Computed values

We ran r²SCAN+rVV10 on CsAcTe2 [R-3m] and found that its ρ is 5.60 g/cc, its decomposition energy (negative if stable) is -108 meV per atom and its cohesive energy (E_coh) is 4.19 eV/atom.
We ran r²SCAN+rVV10 on CsBe2BS4 [Ima2] and found that its ρ is 2.71 g/cc, its decomposition energy (negative if stable) is 74 meV per atom and its cohesive energy (E_coh) is 4.46 eV/atom.
When Cs2Cu(SH)S [C2/m] is calculated with r²SCAN+rVV10, the ρ is 3.51 g/cc, the decomposition energy (negative if stable) is 30 meV per atom and the cohesive energy (E_coh) is 3.27 eV/atom.
We ran DFT-r2SCAN on Ca5Pd2Sn [I4/mcm] and found that its ρ is 3.94 g/cc, its decomposition energy (negative if stable) is 6 meV per atom, its cohesive energy (E_coh) is 3.40 eV/atom and its DOS at E_F is 0.55 per eV per atom.
When HfNF [Fmmm] is calculated with DFT-r2SCAN, the ρ is 8.77 g/cc, the decomposition energy (negative if stable) is -52 meV per atom and the cohesive energy (E_coh) is 6.85 eV/atom.
When cubic perovskite CsCaH3 is calculated with DFT-r2SCAN, the ρ is 3.00 g/cc, the decomposition energy (negative if stable) is 6 meV per atom and the cohesive energy (E_coh) is 2.46 eV/atom.
We ran DFT-r2SCAN on MgCu3ZnIn [R3m] and found that its ρ is 7.52 g/cc, its decomposition energy (negative if stable) is -37 meV per atom, its cohesive energy (E_coh) is 3.05 eV/atom and its DOS at E_F is 0.17 per eV per atom.
When C15 Laves phase BaPt2 is calculated with DFT-PBE, the ρ is 13.49 g/cc, the cohesive energy (E_coh) is 5.09 eV/atom and the DOS at E_F is 0.56 per eV per atom.
We ran r²SCAN+D4 on ThS2 [P63mc] and found that its ρ is 5.64 g/cc and its decomposition energy (negative if stable) is 173 meV per atom. In the lab, ThS2 (Pnma) shows a density of 7.3 g/cm³ (pycnometry).
When Cu2Zn [Immm] is calculated with DFT-r2SCAN, the ρ is 8.82 g/cc, the decomposition energy (negative if stable) is 5 meV per atom, the cohesive energy (E_coh) is 3.16 eV/atom and the DOS at E_F is 0.27 per eV per atom.
We ran DFT-r2SCAN on AcAl4 [I4/mmm] and found that its ρ is 4.96 g/cc, its decomposition energy (negative if stable) is -22 meV per atom, its cohesive energy (E_coh) is 3.93 eV/atom and its DOS at E_F is 0.36 per eV per atom.
We ran DFT-r2SCAN on Zr2CuGe4 [Cmcm] and found that its ρ is 7.39 g/cc, its decomposition energy (negative if stable) is -5 meV per atom, its cohesive energy (E_coh) is 4.96 eV/atom and its DOS at E_F is 0.27 per eV per atom.
When Ac2IF5 [P-3m1] is calculated with DFT-r2SCAN, the ρ is 7.02 g/cc, the decomposition energy (negative if stable) is 7 meV per atom and the cohesive energy (E_coh) is 5.72 eV/atom.
When alpha-ZrNCl is calculated with r²SCAN+rVV10, the ρ is 3.96 g/cc, the decomposition energy (negative if stable) is 59 meV per atom and the cohesive energy (E_coh) is 6.16 eV/atom.
We ran DFT-r2SCAN on NaVN2 [R-3m] and found that its ρ is 4.16 g/cc, its decomposition energy (negative if stable) is 172 meV per atom, its cohesive energy (E_coh) is 4.57 eV/atom and its DOS at E_F is 0.01 per eV per atom.
When CaAlGeH [P3m1] is calculated with r²SCAN+rVV10, the ρ is 3.33 g/cc, the decomposition energy (negative if stable) is -1 meV per atom and the cohesive energy (E_coh) is 3.65 eV/atom.
When Ba6Sr2Pt3P3 [R3] is calculated with DFT-r2SCAN, the ρ is 6.29 g/cc, the decomposition energy (negative if stable) is 39 meV per atom, the cohesive energy (E_coh) is 4.10 eV/atom and the DOS at E_F is 0.56 per eV per atom.
We ran DFT-r2SCAN on Ca3Y2Ni7 [P-3m1] and found that its ρ is 5.83 g/cc, its decomposition energy (negative if stable) is 166 meV per atom, its cohesive energy (E_coh) is 4.01 eV/atom and its DOS at E_F is 0.49 per eV per atom.
When BaMg3SnBiF [P4/nmm] is calculated with DFT-r2SCAN, the ρ is 5.00 g/cc, the decomposition energy (negative if stable) is 4 meV per atom and the cohesive energy (E_coh) is 3.25 eV/atom.
When ZrTiSb2 [P21] is calculated with DFT-r2SCAN, the ρ is 7.44 g/cc, the decomposition energy (negative if stable) is 48 meV per atom, the cohesive energy (E_coh) is 4.51 eV/atom and the DOS at E_F is 0.49 per eV per atom.
We ran r²SCAN+rVV10 on GaSbO4 [P21212] and found that its ρ is 6.72 g/cc, its decomposition energy (negative if stable) is 15 meV per atom and its cohesive energy (E_coh) is 4.73 eV/atom. When GaSbO4 (tetragonal, P42/mnm) is measured, the density is 6.57 g/cm³ (powder, from lattice parameters, X-ray density).
When Na3Cu3Se2S [Cmcm] is calculated with r²SCAN+rVV10, the ρ is 4.42 g/cc, the decomposition energy (negative if stable) is 30 meV per atom and the cohesive energy (E_coh) is 3.44 eV/atom.
When ThCuAsO [P4/nmm] is calculated with DFT-r2SCAN, the ρ is 9.66 g/cc, the decomposition energy (negative if stable) is -61 meV per atom, the cohesive energy (E_coh) is 6.00 eV/atom and the DOS at E_F is 0.03 per eV per atom.
We ran DFT-r2SCAN on LiTaN2 [I41/amd] and found that its ρ is 8.92 g/cc, its decomposition energy (negative if stable) is -92 meV per atom and its cohesive energy (E_coh) is 6.05 eV/atom.